## TiNbAlC [P3̄m1]
PBE results
N(E) within ~0.4 eV of EF: 0.341 states/eV per atom

## Co₄HfZrGe₄ [Cmmm]
LDA results
formation enthalpy: -0.56 eV atom⁻¹

## Hf4TiSe10 [C2/m], Bi substituting for Hf (site 2 of 2), 12.5% Bi
LDA results
remark: doubtful
N(E) within ~0.4 eV of EF: 0.172 states/eV per atom

## Fe2Co3Ag3 [P4mm], Ni substituting for Fe (4-fold site), 25% Ni
r2SCAN results
N(E) within ~0.4 eV of EF: 0.682 states/eV per atom
spin polarisation of the electronic states near the Fermi level: -60.21 %
total spin moment per cell: 20.53 μB
largest on-site spin moment: 3.120 μB